Ba2SrTi3O9 (space group No. 164) | LDA | ρ_calc: 5.985 g cm⁻³ | mean nearest-neighbour distance: 2.118 Å | a: 5.542 Å | length of lattice vector c: 6.779 Å | average nearest-neighbor distance around Ba (CN = 12): 2.777 Å | average nearest-neighbor distance around Sr (CN = 12): 2.755 Å
In2Al2As3Sb (space group No. 38) | LDA | ρ_calc: 4.965 g cm⁻³ | mean nearest-neighbour distance: 2.527 Å | a: 4.194 Å | lattice constant b: 8.448 Å | length of lattice vector c: 11.90 Å | average nearest-neighbor distance around Al (CN = 4): 2.513 Å
AlIn3AsSb3 (space group R3m) | PBEsol | ρ_calc: 5.354 g cm⁻³ | mean nearest-neighbour distance: 2.637 Å | a: 8.941 Å | length of lattice vector c: 10.91 Å | average nearest-neighbor distance around In (CN = 4): 2.770 Å | average nearest-neighbor distance around Al (CN = 4): 2.637 Å
Rb3NaLi4O4 (space group No. 6) | PBEsol | ρ_calc: 3.266 g cm⁻³ | mean nearest-neighbour distance: 2.150 Å | a: 6.213 Å | lattice constant b: 3.459 Å | length of lattice vector c: 8.783 Å | β (conventional cell): 91.79 °
HfZr5CN5 (space group No. 8) | r2SCAN | ρ_calc: 8.167 g cm⁻³ | mean nearest-neighbour distance: 2.279 Å | a: 14.16 Å | lattice constant b: 3.252 Å | length of lattice vector c: 6.502 Å | β (conventional cell): 103.3 °
CuAg3In3Sn (space group No. 25) | PBE | ρ_calc: 8.323 g cm⁻³ | mean nearest-neighbour distance: 2.821 Å | a: 3.583 Å | lattice constant b: 4.480 Å | length of lattice vector c: 10.57 Å | average nearest-neighbor distance around Cu (CN = 9): 2.875 Å
BiAsS2I2 (space group No. 26) | PBE+D3(BJ) | ρ_calc: 5.875 g cm⁻³ | mean nearest-neighbour distance: 2.657 Å | a: 3.988 Å | lattice constant b: 10.09 Å | length of lattice vector c: 8.453 Å | average nearest-neighbor distance around As (CN = 3): 2.478 Å
ordered CuBr0.25Cl0.75 (space group No. 215) | PBEsol | ρ_calc: 4.729 g cm⁻³ | mean nearest-neighbour distance: 2.309 Å | a: 5.368 Å | average nearest-neighbor distance around Cl (CN = 4): 2.292 Å | average nearest-neighbor distance around Br (CN = 4): 2.428 Å